First-principles data

tetragonal MnAlSi (I4mm, No. 107) was studied in BEEF-vdW, where its heat of formation equals -0.41 eV/atom.

trigonal In2GaPBi2 (P3m1, No. 156) was studied in SCAN+rVV10, where its density of states within about 0.2 eV of the Fermi energy equals 0.123 states/eV per atom.

trigonal TaZrC (P3m1, No. 156) (at the lattice parameters of HfZrC) was studied in LDA, where its density of states within about 0.2 eV of the Fermi energy equals 1.137 states/eV per atom and its mean Fermi speed equals 2.398 10⁵ m/s.

orthorhombic Ti3Mo5 (Fmmm, No. 69) was studied in r2SCAN, where its density of states within about 0.2 eV of the Fermi energy equals 1.068 states/eV per atom.